DFT results

A neutral Sn-on-Si antisite (site 5 of 5) in SnSi5C2Ge4 (P1) (24-atom cell) was studied in HSE (remark: doubtful: the cells may differ in a second way, such as a distortion that only some of them made, so their differences needn't come from the stated change), where its electronic density of states near the Fermi level (within about 0.4 eV) equals 0.172 states/eV per atom. LaPt2Zn3 (P6/mmm) was studied in GGA-PBEsol, where its electronic density of states near the Fermi level (within about 0.4 eV) equals 0.487 states/eV per atom. Within r²SCAN, neutral Cu on the Rh site ($\mathrm{Cu_{Rh}}$) in Al$_4$Cu$_2$Rh (Cmmm) (42 atoms/cell) is found to have an electronic density of states near the Fermi level (within about 0.4 eV) of 0.209 states/eV per atom. Within optPBE-vdW, the neutral O interstitial ($\mathrm{O_{i}}$) in ZnPd$_9$Nb$_2$ (P4/mmm) (24 atoms/cell) (remark: doubtful: the average over energy may be far from the value at the Fermi level itself, and can even change the other way) is found to have an electronic density of states near the Fermi level (within about 0.4 eV) of 0.416 states/eV per atom. A neutral native Ta interstitial ($\mathrm{Ta_{i}}$) in NbTa$_7$N$_4$ (P3m1) (48 atoms/cell) was studied in BEEF-vdW, where its electronic density of states near the Fermi level (within about 0.4 eV) equals 0.453 states/eV per atom. Hf substituting for In in Ti2InN (P63/mmc) (25% Hf) was studied in r²SCAN, where its electronic density of states near the Fermi level (within about 0.4 eV) equals 0.614 states/eV per atom. Substitutional Sb on the S site ($\mathrm{Sb_{S}}$) (site 4 of 4) in Sn$_3$VS$_4$Te$_4$ (P3m1) (1 of 12 replaced) was studied in r2SCAN+D3(BJ) (remark: doubtful: the cells may differ in a second way, such as a distortion that only some of them made, so their differences needn't come from the stated change), where its electronic density of states near the Fermi level (within about 0.4 eV) equals 0.561 states/eV per atom, its spin polarization near the Fermi level equals 24.32 %, its total spin magnetic moment of the cell equals 4.92 μ_B and its maximum local spin moment equals 1.716 μ_B. Within r²SCAN, Pd substituting for Ir in UIrSi3 (I4mm) (1 in 5) is found to have an electronic density of states near the Fermi level (within about 0.4 eV) of 0.554 states/eV per atom, a spin polarization near the Fermi level of 47.58 %, a total spin magnetic moment of the cell of 13.45 μ_B and a maximum local spin moment of 2.410 μ_B. Within HSE, substitutional Ga on the Si site ($\mathrm{Ga_{Si}}$) in Ag$_3$SiTe$_4$ (I$\bar{4}$2m) (1 of 5 replaced) is found to have an electronic density of states near the Fermi level (within about 0.4 eV) of 0.478 states/eV per atom. Within rMS-RPBEl, GeSi$_7$C$_7$Sn (Cm) is found to have an electronic density of states near the Fermi level (within about 0.4 eV) of 0.073 states/eV per atom. Substitutional Ga on the Al site ($\mathrm{Ga_{Al}}$) (next to 9 Al and 3 Cu) in Al$_4$CuCo (P3m1) (1 of 16 replaced) was studied in optB88-vdW, where its electronic density of states near the Fermi level (within about 0.4 eV) equals 0.486 states/eV per atom, its spin polarization near the Fermi level equals -13.59 %, its total spin magnetic moment of the cell equals 2.141 μ_B and its maximum local spin moment equals 0.578 μ_B. La2Pt6Zn (P-3m1) was studied in LDA, where its electronic density of states near the Fermi level (within about 0.4 eV) equals 0.395 states/eV per atom. Within r2SCAN+SOC, substitutional Al on the Zn site ($\mathrm{Al_{Zn}}$) (next to 2 Zn) in GaZn$_3$Sr$_3$ (P$\bar{1}$) (1 of 12 replaced) is found to have an electronic density of states near the Fermi level (within about 0.4 eV) of 0.616 states/eV per atom. Within r2SCAN+SOC, Mo substituting for Hf in CaHfCu4Al2 (P-6m2) (1 in 4) is found to have an electronic density of states near the Fermi level (within about 0.4 eV) of 0.395 states/eV per atom. Ca4Ag3Bi (R-3m) was studied in LDA, where its electronic density of states near the Fermi level (within about 0.4 eV) equals 0.521 states/eV per atom. Within WC, Ti8C5 (R-3m) is found to have an electronic density of states near the Fermi level (within about 0.4 eV) of 0.516 states/eV per atom.